Calculations on the O-Ge pair (O(i)–Ge(Si)) in beta-silicon nitride (space group P63/m) (charge -1, spin 1/2, about C1 symmetry, nucleus: N with 2 Si at 1.71 to 1.78 Å and 1 Ge at 1.82 Å, 2.17 Å from the atom with the most spin) with PBEsol on HSE06 geometries (remark: this charge is never the stable one; the sign means little, as η is near 1) yield a quadrupole coupling eQVzz/h of ¹⁴N of 1.35 MHz. Calculations on Ge replacing N in wurtzite gallium nitride (space group P63mc) (charge +2, spin 3/2, about C3v symmetry, nucleus: N with 4 Ga at 1.90 to 1.97 Å, 3.25 Å from the atom with the most spin, mean of 6 alike) with r²SCAN on HSE06 geometries yield a quadrupole coupling eQVzz/h of ¹⁴N of 0.44 MHz and a net spin on the atom (in its Voronoi cell) of 0.087 electrons. With r²SCAN on HSE06 geometries, we obtain for B replacing Si in sinoite (disilicon dinitride oxide) (charge +1, spin 1, about C1 symmetry, nucleus: N with 1 B at 1.65 Å and 2 Si at 1.80 to 1.82 Å, 2.66 Å from the atom with the most spin) a quadrupole coupling eQVzz/h of ¹⁴N of 2.94 MHz and a net spin on the atom (in its Voronoi cell) of 0.677 electrons. With r²SCAN on HSE06 geometries, we obtain for a nitrogen–boron divacancy (V(N)–V(B)) in hexagonal boron nitride (at the measured lattice, charge -1, spin 1/2, about C2v symmetry, nucleus: N with 2 B at 1.39 to 1.40 Å, with the most spin, mean of 2 alike) (remark: the sign means little, as η is near 1) a quadrupole coupling eQVzz/h of ¹⁴N of -0.86 MHz. With r²SCAN on HSE06 geometries, we obtain for a vacancy of Al next to interstitial H in wurtzite AlN (space group P63mc) (charge -1, spin 1/2, about Cs symmetry, nucleus: N with 3 Al at 1.80 to 1.82 Å, 3.36 Å from the atom with the most spin, mean of 2 alike) (remark: the sign means little, as η is near 1) a quadrupole coupling eQVzz/h of ¹⁴N of -0.42 MHz.